DFT results

At the r²SCAN+rVV10 level, the etch step *NH + HBr(g) → Br (on 1 Si) + *NH-H (HBr splitting its H-Br bond; once the site has reacted with 1 HBr) on unpassivated β-Si3N4 (0001) surface (computational cell spanning 1.50 nm² in the surface plane) (remark: the surface is metastable, as it has a lower form) shows a length of the new N-H bond in the product of 1.04 Å. At the RPBE//rev-vdW-DF2 level, the reaction CH3C* → CH3* + C* on Al-terminated Al3Ti(110) shows an activation barrier from the adsorbed reactant of 1.83 eV. At the HISS level, Al on Zn's site next to a vacancy of O in InGaZnO4 in P2/m (with its cations ordered, on the O site with 2 Ga + 2 Zn neighbours at a mean 2.03 Å, net spin 1 μB at charge +2 and 0 μB at charge +1, in a metastable form at charge +2) (remark: one charge is never the lowest (negative U); the pair isn't bound at some charges; such barriers missed their lab check, and real ones can be far lower) shows a classical capture barrier from the configuration-coordinate curves (electron capture at charge +2) of 0.06 eV, a Marcus capture barrier (electron capture at charge +2) of 0.03 eV, a classical capture barrier from the configuration-coordinate curves (hole capture at charge +1) of 0.13 eV and a Marcus capture barrier (hole capture at charge +1) of 0.14 eV. At the HSE06 level, orthorhombic YNiSi3 in Cmmm (structure optimized with r2SCAN, axes chosen so that b > c > a) shows a ballistic conductance per area (across the (001) plane) of 0.438 ×10¹⁵ S/m², a ballistic conductance per area (across the (100) plane) of 0.462 ×10¹⁵ S/m², a ballistic conductance per area (across the (010) plane) of 0.206 ×10¹⁵ S/m², a ballistic conductance per area (across the (110) plane) of 0.456 ×10¹⁵ S/m², a ballistic conductance per area (across the (101) plane) of 0.422 ×10¹⁵ S/m² and a ballistic conductance per area (across the (011) plane) of 0.432 ×10¹⁵ S/m². At the HSE06 (partly with r²SCAN force constants) + T-matrix and Boltzmann transport level, the point defect Ca_Hf in monoclinic hafnium(IV) oxide (-2 charge state, 1 × 10²⁰ defects per cm³, excluding scattering by free carriers, isotropic average) (remark: the same calculation in r2SCAN missed its lab check on dopants that give free carriers; the defect's scattering is probably a little low; the host's anharmonic force constants fit less well than usual) shows a reduction of the lattice thermal conductivity at 300 K of 11 % and an added thermal resistivity at 300 K of 9.9 m K/kW. According to RPA+rSE@PBEsol//r²SCAN+rVV10, GaMe3 adsorbed on hydroxylated anatase TiO2(001), with 4.7 terminal OH per nm² (non-dissociative adsorption, θ = 0.78 nm⁻²) (remark: not checked against measurements; the real surface's reconstruction is left out) has an adsorption energy (negative if bound) of -0.95 eV. At the PBEsol ΔSCF on r²SCAN+rVV10 geometries level, a surface Rh atom (bonded to 9 Rh, and to O of the adsorbate; 0.1 Å above the adsorbate-free surface's top heavy atom; one of 3 alike) beside intact adsorbed O2 on clean Rh(111) surface (adsorbate coverage of 1.01 per nm²) shows a core-level Rh 3d5/2 binding energy (from the Fermi level, calibrated to one measured line) of 307.02 eV and a core-level Rh 3d5/2 binding-energy shift (relative to the substrate's own line) of -0.20 eV. At the ωB97M-V//ωB97X-D3(BJ) level, the gas-phase dissociation SnH(OMe)3⁻ → Sn(OMe)3 + H⁻ (remark: not checked against measurements) shows a dissociation energy at 0 K of 2.93 eV. According to rev-vdW-DF2, CH2NCCH* → CH2NCC* + H* on Ni/Si-terminated NiSi(111) (remark: not checked against measurements) has a reaction energy (each species adsorbed separately) of 0.40 eV. At the scalar-relativistic r²SCAN level, the Li + Y system (two neutral atoms in free space) (lowest-energy electronic solution found, interaction potential in units of the bare nucleus–nucleus Coulomb energy) (remark: not checked against measurements) shows a screening function (1.4 Å apart) of 0.00560, a screening function (1.5 Å apart) of 0.00413, a screening function (1.6 Å apart) of 0.00306, a screening function (1.8 Å apart) of 0.00163, a screening function (2 Å apart) of 0.000670 and a screening function (2.2 Å apart) of -2.45e-05. According to HSE06, a nearest-neighbor V_Si–Li_i pair in alpha-quartz silicon(IV) oxide in P3221 (charge -2, spin 1/2, about C1 symmetry, nucleus: Li with 4 O at 1.79 to 1.89 Å, part of the defect, 1.89 Å from the atom with the most spin) (remark: HSE06, which gave the structure, may spread the hole too far) has a net p spin on the atom (in its PAW sphere) of -0.001 electrons. According to r²SCAN+rVV10, a freestanding (100)-oriented Hf0.5Zr0.5O2 thin film 6 cation layers thick, cut from the ferroelectric orthorhombic Pca2_1 phase (c as the polar axis, Hf and Zr alternating plane by plane, 1 O removed from each face of the 26 Å² slab cell with 2 F added for each one) (remark: not checked against measurements) has a polar displacement in the film's middle as a share of the bulk's (along the bulk's direction) of 94 %, a polar displacement of the cations relative to the anions in the film's middle (in-plane magnitude) of 0.272 Å and a polar displacement of the cations relative to the anions in the film's middle (toward the positive face) of 0.006 Å.